Computed values

Calculations on a Sr–W defect pair (Sr_Hf–W_Hf) in m-hafnium dioxide (charge +1, spin 1/2, about C1 symmetry, nucleus: Hf with 7 O at 2.04 to 2.27 Å, 3.89 Å from the atom with the most spin) with HSE06 (remark: this charge is never the stable one; the isotropic part lacks core polarization) yield a ¹⁷⁷Hf principal hyperfine coupling constant (smallest in magnitude) of 2.49 MHz, a ¹⁷⁷Hf HFC principal value A_ii (second largest in magnitude) of 2.56 MHz and a ¹⁷⁷Hf principal hyperfine coupling constant (largest in magnitude) of 11.0 MHz.